DFT results

According to ωB97M-V/SMD//B3LYP-D4, the second transition state in the aqueous cleavage of the Si-H bond of Si(GeH3)2F-H (a cluster model of SiGe) by F⁻ (3 further explicit waters, etchant at 1 mol/L, associative path; at this point: Si-H breaks and H transfer) has a Si-H Wiberg bond order (bond to the leaving group) of 0.17, an intrinsic atomic orbital charge on the central Si of 1.15 e and an intrinsic atomic orbital charge on the leaving H of -0.26 e.
At the r2SCAN ΔSCF on HSE06 geometries level, a Hf atom (bonded to 5 O at 1.99 to 2.25 Å; 2.0 Å from the defect's centre; 2.7 Å into the amorphous HfO2 from the interface) at an O vacancy (charge 0; 4.2 Å into the amorphous HfO2 from the interface) in a stack of HfO2 on Si(001) (remark: atoms' shifts narrowly missed their lab check; one small model of the interface; the frozen core made Hf's shifts 21% too large in test molecules) shows a core-level Hf 4f binding-energy shift (relative to the mean line inside the amorphous HfO2 without the defect) of -0.61 eV.
At the HISS level, a vacancy of O next to a vacancy of O in InGaZnO4 in P2/m (with its cations ordered, on the O site with 1 Ga + 3 In neighbours at a mean 2.15 Å and the O site with 1 Ga + 3 In neighbours at a mean 2.15 Å, net spin 1 μB at charge +3 and 0 μB at charge +2) (remark: one charge is never the lowest (negative U); an unsure charge correction; such barriers missed their lab check, and real ones can be far lower) shows a Marcus capture barrier (electron capture at charge +3) of 0.16 eV, a classical capture barrier from the configuration-coordinate curves (hole capture at charge +2) of 0.18 eV and a Marcus capture barrier (hole capture at charge +2) of 0.19 eV.
According to HSE06 on r2SCAN geometries, an In atom (with a share of the trapped electrons; neighbours O at 2.20, 2.24, 2.24, 2.32 and 2.39 Å; nearest metal Zn at 2.87 Å; 1.86 Å from the defect) at an O vacancy (charge 0; the missing O was bonded to 2 In, 1 Ga and 1 Zn; nearest metals Zn at 1.5 Å, In at 1.9 Å, Ga at 2.5 Å, In at 2.6 Å and Zn at 3.1 Å) in In-Ga-Zn oxide (amorphous, 2:1:2 metal atomic ratio) (remark: such values missed their lab check, which had only other elements; a learned potential made the glass) has a quadrupole coupling C_Q of ¹¹⁵In of 151 MHz and a field-gradient asymmetry η of 0.35.
According to r2SCAN-D4//ωB97X-D3(BJ), the gas-phase dissociative electron attachment e⁻ + SiH(NEt2)2 → SiH(NEt2)⁻ + NEt2 (remark: not checked against measurements) has a thermochemical threshold energy at 0 K of 1.91 eV.
According to r2SCAN meta-GGA, the CsCl-type RuSi(110) / 6.7 Cl atoms per nm² / CsCl-type RuSi(110) junction (listed from the bottom up, close-packed rows parallel) (remark: an idealized interface) has a net Bader charge per area of the Cl of -3.9 e/nm².
According to RPBE, gallium mononitride (GaN) in P6₃mc (hexagonal wurtzite, uniaxial [0001] tension superimposed on a constant hydrostatic tensile preload of 2 GPa, other stresses relaxed, stress and strain zeroed after preloading) has a true tensile stress (at 12.5% tensile strain) of 23.6 GPa, a true tensile stress (at 13.1% tensile strain) of 23.2 GPa, a true tensile stress (at 13.8% tensile strain) of 22.7 GPa and a true tensile stress (at 15% tensile strain) of 20.2 GPa.
At the r2SCAN+rVV10//rev-vdW-DF2 level, CH₃NC(CH₃)NCH* → CH₃NC(CH₃)NC* + H* on Cu(111) (remark: not checked against measurements) shows a reaction energy (each species adsorbed separately) of 0.12 eV.